First-principles data

When an In atom (neighbours O at 2.06, 2.14, 2.16, 2.20 and 2.20 Å; H at 2.17 Å; nearest metal Ga at 2.97 Å; 2.17 Å from the defect) at an O vacancy holding one H (charge 0; as H on metal; the missing O was bonded to 3 In and 1 Zn; nearest metals Zn at 1.8 Å, In at 1.9 Å, In at 2.3 Å, In at 2.3 Å and Ga at 3.5 Å) in amorphous InGaZnO4 is calculated with LAK on r²SCAN geometries (remark: not checked against measurements; a learned potential made the glass; it may ionize in a larger cell; the isotropic part lacks core polarization; this form is never the stable one in HSE06), the Fermi contact term for ¹¹⁵In is 209 MHz, the smallest-magnitude principal value of the ¹¹⁵In hyperfine tensor is 201 MHz, the principal ¹¹⁵In hyperfine coupling constant of intermediate magnitude is 202 MHz and the ¹¹⁵In hyperfine interaction along the principal axis of strongest coupling is 225 MHz.